[DFT (r2SCAN)] Au-Zn compound Au5Zn (P4/mmm): plasma energy = 7.98 eV, root-mean-square Fermi velocity = 12.5 ×10⁵ m/s, ρλ = 9.95 ×10⁻¹⁶ Ω m², smallest intraband plasma frequency = 7.95 eV, maximum plasma energy ħω_p = 8.03 eV, product of resistivity and electron mean free path along the most favourable axis = 9.69 ×10⁻¹⁶ Ω m²
[DFT (r2SCAN)] Sr-Rh-Sn compound Sr3Rh7Sn2 (R-3m): plasma energy = 2.42 eV, root-mean-square Fermi velocity = 2.25 ×10⁵ m/s, ρλ = 21.8 ×10⁻¹⁶ Ω m², smallest intraband plasma frequency = 2.42 eV, maximum plasma energy ħω_p = 2.44 eV, product of resistivity and electron mean free path along the most favourable axis = 21.0 ×10⁻¹⁶ Ω m²
[DFT (r2SCAN)] MnU2N3 (Immm): plasma energy = 2.60 eV, root-mean-square Fermi velocity = 2.52 ×10⁵ m/s, ρλ = 21.1 ×10⁻¹⁶ Ω m², smallest intraband plasma frequency = 1.65 eV, maximum plasma energy ħω_p = 3.35 eV, product of resistivity and electron mean free path along the most favourable axis = 15.3 ×10⁻¹⁶ Ω m²
[DFT (r2SCAN)] Gd-Cu-Au compound GdCu4Au (F-43m): plasma energy = 3.95 eV, root-mean-square Fermi velocity = 4.24 ×10⁵ m/s, ρλ = 15.2 ×10⁻¹⁶ Ω m², current spin polarisation P = -5 %
[DFT (r2SCAN)] Y-Rh-Au compound Y8RhAu2 (C2/m): plasma energy = 1.87 eV, root-mean-square Fermi velocity = 2.42 ×10⁵ m/s, ρλ = 35.9 ×10⁻¹⁶ Ω m², smallest intraband plasma frequency = 1.72 eV, maximum plasma energy ħω_p = 2.04 eV, product of resistivity and electron mean free path along the most favourable axis = 32.0 ×10⁻¹⁶ Ω m²
[DFT (r2SCAN)] Co-Au-Zn compound CoAu5Zn6 (C2/m): plasma energy = 5.53 eV, root-mean-square Fermi velocity = 8.97 ×10⁵ m/s, ρλ = 15.3 ×10⁻¹⁶ Ω m², smallest intraband plasma frequency = 4.72 eV, maximum plasma energy ħω_p = 6.05 eV, product of resistivity and electron mean free path along the most favourable axis = 13.0 ×10⁻¹⁶ Ω m²
[DFT (r2SCAN)] strontium cobalt gallium nitride SrCo2GaN (Cmcm): plasma energy = 2.57 eV, root-mean-square Fermi velocity = 2.53 ×10⁵ m/s, ρλ = 20.7 ×10⁻¹⁶ Ω m², smallest intraband plasma frequency = 2.22 eV, maximum plasma energy ħω_p = 2.76 eV, product of resistivity and electron mean free path along the most favourable axis = 16.5 ×10⁻¹⁶ Ω m²
[DFT (r2SCAN)] tungsten molybdenum manganese boride W2MoMn3B4 (Amm2): plasma energy = 2.24 eV, root-mean-square Fermi velocity = 2.55 ×10⁵ m/s, ρλ = 27.0 ×10⁻¹⁶ Ω m², smallest intraband plasma frequency = 2.09 eV, maximum plasma energy ħω_p = 2.49 eV, product of resistivity and electron mean free path along the most favourable axis = 23.1 ×10⁻¹⁶ Ω m²
[DFT (r2SCAN)] Nb3V8Sn (P3m1): plasma energy = 2.50 eV, root-mean-square Fermi velocity = 2.13 ×10⁵ m/s, ρλ = 17.9 ×10⁻¹⁶ Ω m², smallest intraband plasma frequency = 1.45 eV, maximum plasma energy ħω_p = 2.88 eV, product of resistivity and electron mean free path along the most favourable axis = 13.9 ×10⁻¹⁶ Ω m²
[DFT (r2SCAN)] Mg3Pd4Sn (I4/mmm): plasma energy = 6.81 eV, root-mean-square Fermi velocity = 8.94 ×10⁵ m/s, ρλ = 9.72 ×10⁻¹⁶ Ω m², smallest intraband plasma frequency = 6.79 eV, maximum plasma energy ħω_p = 6.85 eV, product of resistivity and electron mean free path along the most favourable axis = 9.55 ×10⁻¹⁶ Ω m²
[DFT (r2SCAN)] LaNiPdSnSb (P4/nmm): plasma energy = 4.34 eV, root-mean-square Fermi velocity = 6.22 ×10⁵ m/s, ρλ = 17.0 ×10⁻¹⁶ Ω m², smallest intraband plasma frequency = 3.83 eV, maximum plasma energy ħω_p = 4.58 eV, product of resistivity and electron mean free path along the most favourable axis = 15.0 ×10⁻¹⁶ Ω m²
[DFT (r2SCAN)] V5P3N (P6_3/mcm): plasma energy = 2.42 eV, root-mean-square Fermi velocity = 2.08 ×10⁵ m/s, ρλ = 18.9 ×10⁻¹⁶ Ω m², smallest intraband plasma frequency = 2.05 eV, maximum plasma energy ħω_p = 3.04 eV, product of resistivity and electron mean free path along the most favourable axis = 12.6 ×10⁻¹⁶ Ω m²
[DFT (r2SCAN)] aluminum selenide Al5Se8 (F-43m): plasma energy = 1.99 eV, root-mean-square Fermi velocity = 2.27 ×10⁵ m/s, ρλ = 30.1 ×10⁻¹⁶ Ω m²
[DFT (r2SCAN)] LaMg5Rh6 (Cmmm): plasma energy = 4.32 eV, root-mean-square Fermi velocity = 5.09 ×10⁵ m/s, ρλ = 13.8 ×10⁻¹⁶ Ω m², smallest intraband plasma frequency = 4.23 eV, maximum plasma energy ħω_p = 4.49 eV, product of resistivity and electron mean free path along the most favourable axis = 12.4 ×10⁻¹⁶ Ω m²
[DFT (r2SCAN)] Ba-Mg-Ag compound Ba2Mg5Ag3 (Ibam): plasma energy = 3.41 eV, root-mean-square Fermi velocity = 4.26 ×10⁵ m/s, ρλ = 20.7 ×10⁻¹⁶ Ω m², smallest intraband plasma frequency = 2.99 eV, maximum plasma energy ħω_p = 3.61 eV, product of resistivity and electron mean free path along the most favourable axis = 18.2 ×10⁻¹⁶ Ω m²
[DFT (r2SCAN)] BaSrAg2 (Amm2): plasma energy = 3.66 eV, root-mean-square Fermi velocity = 5.04 ×10⁵ m/s, ρλ = 19.9 ×10⁻¹⁶ Ω m², smallest intraband plasma frequency = 2.99 eV, maximum plasma energy ħω_p = 4.23 eV, product of resistivity and electron mean free path along the most favourable axis = 16.0 ×10⁻¹⁶ Ω m²
[r2SCAN+rVV10] yttrium indium phosphide Y2InP (R-3m): plasma energy = 3.89 eV, root-mean-square Fermi velocity = 6.03 ×10⁵ m/s, ρλ = 20.3 ×10⁻¹⁶ Ω m², smallest intraband plasma frequency = 3.02 eV, maximum plasma energy ħω_p = 4.26 eV, product of resistivity and electron mean free path along the most favourable axis = 17.8 ×10⁻¹⁶ Ω m²
[DFT (r2SCAN)] Y8RhGa3 (P63mc): plasma energy = 0.25 eV, root-mean-square Fermi velocity = 1.52 ×10⁵ m/s, smallest intraband plasma frequency = 0.25 eV, maximum plasma energy ħω_p = 0.26 eV
[DFT (r2SCAN)] Ta-Mo compound TaMo9 (P2_1/m): plasma energy = 7.01 eV, root-mean-square Fermi velocity = 7.69 ×10⁵ m/s, ρλ = 8.09 ×10⁻¹⁶ Ω m², smallest intraband plasma frequency = 6.93 eV, maximum plasma energy ħω_p = 7.10 eV, product of resistivity and electron mean free path along the most favourable axis = 7.74 ×10⁻¹⁶ Ω m²
[DFT (r2SCAN)] Ba-Y-In compound BaY4In5 (P4/mmm): plasma energy = 3.37 eV, root-mean-square Fermi velocity = 4.61 ×10⁵ m/s, ρλ = 23.3 ×10⁻¹⁶ Ω m², smallest intraband plasma frequency = 1.99 eV, maximum plasma energy ħω_p = 3.88 eV, product of resistivity and electron mean free path along the most favourable axis = 17.4 ×10⁻¹⁶ Ω m²
[DFT (r2SCAN)] Dy-Au-Al compound DyAu3Al7 (R-3c): plasma energy = 3.56 eV, root-mean-square Fermi velocity = 6.98 ×10⁵ m/s, ρλ = 28.6 ×10⁻¹⁶ Ω m², smallest intraband plasma frequency = 2.13 eV, maximum plasma energy ħω_p = 4.08 eV, product of resistivity and electron mean free path along the most favourable axis = 22.3 ×10⁻¹⁶ Ω m²
[DFT (r2SCAN)] Co-Ni-Pt compound Co2Ni3Pt3 (Pmmm): plasma energy = 5.80 eV, root-mean-square Fermi velocity = 4.44 ×10⁵ m/s, ρλ = 8.27 ×10⁻¹⁶ Ω m², smallest intraband plasma frequency = 5.74 eV, maximum plasma energy ħω_p = 5.87 eV, product of resistivity and electron mean free path along the most favourable axis = 7.96 ×10⁻¹⁶ Ω m²
[DFT (r2SCAN)] ZnAl2 (Pnma): plasma energy = 10.64 eV, root-mean-square Fermi velocity = 13.9 ×10⁵ m/s, ρλ = 6.44 ×10⁻¹⁶ Ω m², smallest intraband plasma frequency = 10.24 eV, maximum plasma energy ħω_p = 11.21 eV, product of resistivity and electron mean free path along the most favourable axis = 5.81 ×10⁻¹⁶ Ω m²
[DFT (r2SCAN)] barium zinc aluminum silicide Ba2ZnAl4Si3 (P-4m2): plasma energy = 4.49 eV, root-mean-square Fermi velocity = 8.31 ×10⁵ m/s, ρλ = 22.2 ×10⁻¹⁶ Ω m², smallest intraband plasma frequency = 1.19 eV, maximum plasma energy ħω_p = 5.43 eV, product of resistivity and electron mean free path along the most favourable axis = 15.4 ×10⁻¹⁶ Ω m²
[DFT (r2SCAN)] Sr-Pt-Al compound SrPtAl2 (Cmcm): plasma energy = 4.29 eV, root-mean-square Fermi velocity = 5.98 ×10⁵ m/s, ρλ = 17.0 ×10⁻¹⁶ Ω m², smallest intraband plasma frequency = 3.39 eV, maximum plasma energy ħω_p = 4.77 eV, product of resistivity and electron mean free path along the most favourable axis = 14.2 ×10⁻¹⁶ Ω m²
[DFT (r2SCAN)] Nb-V-Co-Pt compound NbVCoPt (Pmmm): plasma energy = 4.38 eV, root-mean-square Fermi velocity = 4.09 ×10⁵ m/s, ρλ = 11.6 ×10⁻¹⁶ Ω m², smallest intraband plasma frequency = 4.17 eV, maximum plasma energy ħω_p = 4.49 eV, product of resistivity and electron mean free path along the most favourable axis = 10.2 ×10⁻¹⁶ Ω m²
[DFT (r2SCAN)] scandium iridium silicide Sc2Ir3Si (R-3m): plasma energy = 4.08 eV, root-mean-square Fermi velocity = 4.25 ×10⁵ m/s, ρλ = 13.4 ×10⁻¹⁶ Ω m², smallest intraband plasma frequency = 3.44 eV, maximum plasma energy ħω_p = 5.12 eV, product of resistivity and electron mean free path along the most favourable axis = 8.76 ×10⁻¹⁶ Ω m²
[DFT (r2SCAN)] Y-Pd-Al compound YPdAl (P2_1/m): plasma energy = 2.96 eV, root-mean-square Fermi velocity = 3.67 ×10⁵ m/s, ρλ = 22.1 ×10⁻¹⁶ Ω m², smallest intraband plasma frequency = 1.89 eV, maximum plasma energy ħω_p = 4.25 eV, product of resistivity and electron mean free path along the most favourable axis = 10.9 ×10⁻¹⁶ Ω m²
[DFT (r2SCAN)] La-Rh-Pt compound La3Rh2Pt7 (R-3m): plasma energy = 2.72 eV, root-mean-square Fermi velocity = 2.87 ×10⁵ m/s, ρλ = 21.8 ×10⁻¹⁶ Ω m², smallest intraband plasma frequency = 1.94 eV, maximum plasma energy ħω_p = 3.04 eV, product of resistivity and electron mean free path along the most favourable axis = 18.5 ×10⁻¹⁶ Ω m²
[DFT (r2SCAN)] La-Ag-Au compound La4Ag3Au2 (P-3m1): plasma energy = 3.23 eV, root-mean-square Fermi velocity = 3.86 ×10⁵ m/s, ρλ = 19.4 ×10⁻¹⁶ Ω m², smallest intraband plasma frequency = 2.70 eV, maximum plasma energy ħω_p = 3.47 eV, product of resistivity and electron mean free path along the most favourable axis = 17.2 ×10⁻¹⁶ Ω m²
[DFT (r2SCAN)] Sr-Mg-Pd-Ag compound SrMgPdAg (R3m): plasma energy = 5.14 eV, root-mean-square Fermi velocity = 8.28 ×10⁵ m/s, ρλ = 16.2 ×10⁻¹⁶ Ω m², smallest intraband plasma frequency = 4.10 eV, maximum plasma energy ħω_p = 5.59 eV, product of resistivity and electron mean free path along the most favourable axis = 14.3 ×10⁻¹⁶ Ω m²
[DFT (r2SCAN)] LaRh6SiAs3 (P-6m2): plasma energy = 3.33 eV, root-mean-square Fermi velocity = 3.73 ×10⁵ m/s, ρλ = 17.5 ×10⁻¹⁶ Ω m², smallest intraband plasma frequency = 3.28 eV, maximum plasma energy ħω_p = 3.35 eV, product of resistivity and electron mean free path along the most favourable axis = 17.4 ×10⁻¹⁶ Ω m²